Calculations on a neutral Te vacancy in Ti$_2$Te [I4/mmm, #139] (27 atoms per supercell) with r2SCAN yield an average outward breathing displacement of the defect's nearest neighbours of 0.012 Å and a largest host-atom relaxation distance of 0.103 Å.
With r2SCAN, we obtain for a neutral Ge vacancy (next to 1 Si and 3 Sn) in GeSiCSn [Pm] (32-atom cell) an average outward breathing displacement of the defect's nearest neighbours of -0.150 Å and a largest host-atom relaxation distance of 0.382 Å.
Calculations on a neutral Cu-on-Mo antisite defect (next to 12 Al) in Mo$_2$CuAl$_9$ [P312, #149] (36 atoms per supercell) with r2SCAN yield an average outward breathing displacement of the defect's nearest neighbours of 0.030 Å and a largest host-atom relaxation distance of 0.075 Å.
Calculations on a neutral Pb vacancy (site 5 of 5) in Pb$_5$SnS$_5$Se [Pm, #6] (24 atoms per supercell) with r2SCAN yield an average outward breathing displacement of the defect's nearest neighbours of 0.057 Å and a largest host-atom relaxation distance of 0.183 Å.
Calculations on a neutral Se vacancy (site 2 of 5) in Hf$_4$SnSe$_{10}$ [C2/m, #12] (30 atoms per supercell) with r²SCAN+D3(BJ) yield an average outward breathing displacement of the defect's nearest neighbours of 0.367 Å and a largest host-atom relaxation distance of 0.529 Å.
Calculations on a neutral Ga-on-As antisite defect (next to 4 Ga) in In$_3$Ga$_4$P$_5$As$_2$ [Cm, #8] (42 atoms per supercell) with r2SCAN yield an average outward breathing displacement of the defect's nearest neighbours of -0.001 Å and a largest host-atom relaxation distance of 0.053 Å.
With r2SCAN, we obtain for a neutral O vacancy (2-fold site) in NaFeGe$_2$O$_6$ [C2/c, #15] (40 atoms per supercell) (remark: not the ground state) an average outward breathing displacement of the defect's nearest neighbours of -0.056 Å and a largest host-atom relaxation distance of 0.319 Å.
Calculations on a neutral Pu-on-Rh antisite defect in PuRh$_3$ [Pm$\bar{3}$m, #221] (32 atoms per supercell) with PBEsol yield an average outward breathing displacement of the defect's nearest neighbours of 0.054 Å and a largest host-atom relaxation distance of 0.114 Å.